{"formula": "CrCoB", "sg": "Pnma", "xc": "DFT-PBE", "magnetic moment [μB/atom]": 0.00}
{"formula": "Cu6TaNbS8", "sg": "F-43m", "xc": "DFT-r2SCAN", "volume [Å³/atom]": 20.7}
{"formula": "CaNi(SeO3)2", "sg": "P-1", "xc": "r2SCAN+U", "remark": "the magnetic order is undecided", "magnetic moment [μB/atom]": 0.00}
{"formula": "Sc2UHfN4", "sg": "I4/mmm", "xc": "DFT-r2SCAN", "shear modulus [GPa]": 145, "Young's modulus [GPa]": 356}
{"formula": "Pt3AlO2", "sg": "P-3m1", "xc": "DFT-r2SCAN", "magnetic moment [μB/atom]": 0.00}
{"formula": "Hf2BN", "sg": "Fd-3m", "xc": "DFT-r2SCAN", "magnetic moment [μB/atom]": 0.00}
{"formula": "Ba2CrOsO6", "sg": "P-6m2", "xc": "r2SCAN linear response, Monte Carlo", "Néel temperature by linear response [K]": 591}
{"formula": "Ra3(O2)F4", "sg": "P2_1/c", "xc": "DFT-HSE06", "computed least direct gap [eV]": 4.98}
{"formula": "CuBS2", "sg": "I-42d", "xc": "DFT-HSE06", "magnetic moment [μB/atom]": 0.00}
{"formula": "K2H2F3(HF2)", "sg": "C2", "xc": "DFT-r2SCAN", "volume [Å³/atom]": 12.6}
{"formula": "PaXeF9", "sg": "P1", "xc": "r2SCAN+D4", "volume [Å³/atom]": 15.2}
{"formula": "LiTlZn2S4", "sg": "I-4", "xc": "DFT-HSE06", "computed band gap [eV]": 2.19}